Q: What does RPBE ΔSCF on r2SCAN+rVV10 geometries give for a surface Mo atom (bonded to 10 Mo, and to N of the adsorbate; 0.1 Å above the adsorbate-free surface's top heavy atom) beside intact adsorbed HNMe2 on pristine Mo(110) (adsorbate coverage of 0.89 per nm²) (remark: its lab check passed, but had no case like this)?
A: The binding energy E$_{b}$ of the molybdenum 3d5/2 level with respect to the Fermi energy after calibration to one experimental line is 227.81 eV and the ΔBE(Mo 3d5/2) vs. the substrate peak is -0.09 eV.